Simulation summary

formula & space group & case & functional & E$_{form}$ [eV/atom] & measured \\
\hline
rhombohedral Ti$_{4}$Hg$_{2}$InC$_{3}$ & R3m & - & r²SCAN & -0.69 & - \\
orthorhombic YMg$_{7}$ & Cmcm & spin polarization neglected & r²SCAN & -0.05 & - \\
orthorhombic perovskite lanthanum scandium oxide & - & - & HSE06 & -3.68 & - \\
trigonal IrSn$_{2}$Te & P$\bar{3}$m1 & - & r²SCAN+rVV10 & -0.19 & - \\
rhombohedral SrSi$_{2}$S$_{5}$ & R$\bar{3}$c & - & r²SCAN & -1.23 & - \\
rhombohedral Zr$_{4}$O$_{3}$ & R$\bar{3}$m & - & PBEsol & -2.17 & - \\
UTe₁₅O₄₈ & R3̄ & - & r²SCANh & -1.06 & - \\
Ni2AsP & P21/c & - & r²SCAN & -0.37 & - \\
rhombohedral CaY$_{7}$Si$_{8}$Te$_{24}$ & R3 & - & r²SCAN & -0.89 & - \\
rhombohedral KSn$_{2}$Sb$_{2}$ & R$\bar{3}$m & - & r²SCAN+rVV10 & -0.26 & - \\
orthorhombic Y$_{2}$RuSi & Amm2 & - & r²SCAN & -0.66 & - \\
tetragonal CaRh$_{4}$As$_{2}$ & P4$_{2}$/mnm & - & r²SCAN & -0.69 & - \\
BaRu2Ga6 & I4/mmm & - & r²SCAN & -0.36 & - \\
triclinic K$_{8}$Ba$_{7}$Nb$_{8}$PoS$_{32}$ & P1 & - & r²SCAN & -1.57 & - \\
hexagonal NaW$_{3}$C$_{2}$N$_{2}$ & P6$_{3}$/mmc & - & r²SCAN & -0.37 & - \\
rhombohedral BaSrPt & R3m & - & r²SCAN+rVV10 & -0.64 & - \\
orthorhombic dicesium molybdate & - & - & r²SCAN+U & -2.21 & formation enthalpy -1514.6 kJ/mol (rhombic, 298 K) \\
CaLa4Si3O13 & P-3 & - & r²SCAN+rVV10 & -3.62 & - \\
tetragonal Hf$_{4}$TaGe$_{3}$ & I4/mcm & - & r²SCAN & -0.67 & - \\
monoclinic CsTi$_{3}$O$_{6}$ & C2/m & - & r²SCAN & -3.13 & - \\
tetragonal LaIr$_{2}$Ge$_{2}$ & P4/nmm & - & r²SCAN & -0.87 & - \\
tetragonal Li$_{4}$Be$_{4}$Sb$_{3}$As & I$\bar{4}$2m & - & r²SCAN & -0.37 & - \\
rhombohedral thallium metaniobate & R3m & - & r²SCAN & -2.27 & - \\
tetragonal barium tin tetrafluoride & P4/nmm & - & r²SCAN+U & -3.35 & - \\